First-principles data

At the PET-MAD-S 1.6 (machine-learned potential) level, rhombohedral Sn4S7Se (R3m) shows a mean atomic volume of 24.0 Å^3/atom.

At the mBJ level, tetragonal Sr2AlTaO6 (P4/mmm) (remark: doubtful) shows an electron effective mass m* of 0.53 m0.